Calculated properties

TaNb3P3N (Pm, #6) by PET-OMat-S (machine-learned potential) -> transverse wave speed cT in a polycrystalline solid 3.848 km/s, ΘD (elastic) 517.6 K
SiC (Pm), N substituting for C (site 2 of 6), 1 in 12 by DFT-PBEsol -> density of states within about 0.4 eV of the Fermi energy 0.040 states/eV per atom